Ge-substituted rutile TiO₂ (1 Ge_Ti per 8-f.u. cell), (110) film clamped to the lattice of SnO2, space group P1
functional: GGA-PBEsol
remark: not checked against measurements; for one orientation of the dopants
strain energy relative to the stress-free cell: 322.3 meV per formula unit
mean in-plane stress (positive if tensile): 17.5 GPa
strain imposed on the film's plane through the basal lattice constant (positive if tensile): 4.22 %
strain imposed on the film's plane through lattice constant c (positive if tensile): 9.37 %

a-InGaZnO₄ (cooling rate 270 K/ps), O atom (bonded to 1 In, 1 Ga and 1 Zn; to 1 In, 1 Ga and 2 Zn without the defect; 3.45 Å from the defect) at an O vacancy (charge 0; the missing O was bonded to 1 In, 1 Ga and 1 Zn; nearest metals Zn at 1.3 Å, Ga at 2.0 Å, In at 2.4 Å, Ga at 3.2 Å and Ga at 3.5 Å)
functional: r2SCAN meta-GGA
remark: such values missed their lab check; a learned potential made the glass
quadrupole coupling C_Q of ¹⁷O: -3.93 MHz
field-gradient asymmetry η: 0.89

N on O's site in amorphous In-Ga oxide (In:Ga = 3:1), Fermi level at the conduction band minimum, against ½N2 and ½O2
functional: r2SCAN meta-GGA
remark: a learned potential made the glass; not checked against measurements, and a related check on crystals missed
standard deviation over sites of the formation energy (charge +1): 0.37 eV
standard deviation over sites of the formation energy (charge -1): 0.32 eV

ligand-exchange equilibrium [Sb(OH)₄]⁻ + C₃H₄O₄ ⇌ [Sb(C₃H₂O₄)(OH)₂(H₂O)]⁻ + H₂O in water, ligand, in any protonation state: malonate
functional: ωB97M-V/C-PCM//B3LYP-D4 with no outer waters
remark: not checked against measurements, and ωB97M-V/SMD's mean absolute error on binding constants is 8.1 log units
log10 of the equilibrium constant at 25 °C: 9.6

the gas-phase reaction RuCp2 + SiH(OSiH3)3 → RuHCp + Si(OSiH3)3(cyclo[CHCHCHCHCH]), second reactant: a molecular model of a hydride; surface modeled: silica
functional: PW6B95-D3(BJ)//ωB97X-D3(BJ)
remark: not checked against measurements
reaction enthalpy at 298 K: 339.0 kJ/mol

amorphous SiO₂ with a surface OH density of 4.1 nm⁻², B atom (in BH2; bonded to 2 H, and to O of the surface) of reacted BH3 (split into BH2 (on O) and H (on Si)), coverage 0.69 per nm²
functional: PBEsol ΔSCF on r2SCAN+rVV10 geometries
remark: its lab check passed, but had no case like this; one small patch, and a learned potential made the glass; the surface is metastable, as it has a lower form; other products may be lower
core-level B 1s binding energy (from the vacuum level of the adsorbate-free surface, calibrated to one measured line): 197.30 eV

α-aluminum oxide in R-3c, rhombohedral, Fe_Al defect, charge 0, spin 5/2, about C3 symmetry, nucleus: Al with 6 O at 1.86 to 1.97 Å, 2.71 Å from the atom with the most spin
functional: PBEsol on HSE06 geometries
remark: the isotropic part lacks core polarization
isotropic ²⁷Al hyperfine coupling a: 0.10 MHz
axial ²⁷Al hyperfine coupling b (A∥ = a + 2b): 0.87 MHz

bare C54-TiSi2(001), surface Ti atom (bonded to 6 Si, and to O of the adsorbate; level with the adsorbate-free surface's top heavy atom) beside adsorbed atomic O, coverage 0.64 per nm²
functional: RPBE ΔSCF on r2SCAN+rVV10 geometries
remark: its lab check passed, but had no case like this; the thin slab distorts; the surface is metastable, as it has a lower form
core-level Ti 2p3/2 binding-energy shift (relative to the substrate's own line): 0.72 eV

dissociation of adsorbed Mo(NH₃)F₄ into adsorbed Mo(NH₃)F₃ and F on Mo/N-terminated β-Mo₂N(001)
functional: rev-vdW-DF2
remark: this method missed its lab check
activation barrier from the adsorbed reactant: 1.08 eV

amorphous mixed oxide of indium, gallium and zinc in the atomic proportions 4:1:1, O atom (neighbours Ga at 1.86 Å (which has 4 O), In at 2.05 Å (5 O), In at 2.10 Å (5 O)), defect-free, quenched sample 3, 1 eV broadening, energy scale calibrated to ZnO's measured peak
functional: r2SCAN with half a core hole
remark: not checked against measurements; a learned potential made the glass
peak cross-section of the O K-edge absorption (1st of 3 peaks): 1.04 Mb
peak cross-section of the O K-edge absorption (2nd of 3 peaks): 0.81 Mb
peak cross-section of the O K-edge absorption (3rd of 3 peaks): 0.73 Mb

the gas-phase reaction HfF(NMe2)3 → Hf(NMe2)3 + F
functional: r2SCAN-D4//PBE0-D3(BJ)
remark: not checked against measurements
bond dissociation enthalpy at 298 K: 675.0 kJ/mol

orthorhombic Au₃K₂ in Immm, orthorhombic, r2SCAN structure, axes a < b < c
functional: GGA-PBEsol
mean Fermi velocity: 9.63 ×10⁵ m/s

uncovered (111) face of iridium, B atom (in BCl2; bonded to 2 Cl, and to 2 Ir of the surface) of the adsorbed product of the step BCl3 → BCl2* + Cl*, coverage 0.98 per nm²
functional: PBEsol ΔSCF on r2SCAN+rVV10 geometries
remark: its lab check passed, but had no case like this; the product may have lower forms
core-level B 1s binding energy (from the Fermi level, calibrated to one measured line): 190.21 eV

gas-phase ion-pair formation e⁻ + SiMe(OMe) → Si(OMe)⁺ + CH3⁻ + e⁻
functional: ωB97M-V//ωB97X-D3(BJ)
remark: not checked against measurements
thermochemical threshold energy at 0 K: 9.20 eV

gas-phase reaction C6H5NH2 + SiCl(OSiH3)3 → HCl + Si(OSiH3)3(NHC6H5), second reactant: a molecular model of a chloride; surface modeled: silica
functional: PBE0-D3(BJ)//ωB97X-D3(BJ)
remark: not checked against measurements
transition-state enthalpy at 298 K (relative to the separated reactants, singlet path, step 2 of 2): -4.0 kJ/mol

homonuclear pair of neutral nitrogen atoms in isolation, lowest electronic state found, relative to the separate atoms
functional: scalar-relativistic LDA
remark: not checked against measurements
interaction energy (0.25 Å apart): 756.7 eV
interaction energy (0.3 Å apart): 515.4 eV
interaction energy (0.35 Å apart): 370.5 eV
interaction energy (0.4 Å apart): 270.2 eV
interaction energy (0.45 Å apart): 193.7 eV
interaction energy (0.5 Å apart): 135.5 eV